DFT results

When an O atom (bonded to 1 In, 2 Ga and 1 Zn; 2.99 Å from the defect) at interstitial H (charge +1; as a hydroxyl; nearest metals Ga at 2.4 Å, Ga at 2.6 Å, In at 2.8 Å, In at 3.1 Å and Zn at 3.3 Å) in InGaZnO4 in a low-density amorphous state at 5.24 g/cm³ is calculated with HSE06 on r2SCAN geometries (remark: such values missed their lab check; a learned potential made the glass; includes a lasting rearrangement of the glass), the nuclear quadrupole coupling constant C_Q of ¹⁷O is -2.23 MHz. When o-Hf0.5Zr0.5O2 (Pca2₁, polar) ((011) film, εxx = εyy = -1%, single SQS cell (Hf16Zr16O64)) is calculated with r2SCAN+rVV10, the mean atomic charge of O from Bader analysis is -1.35 e.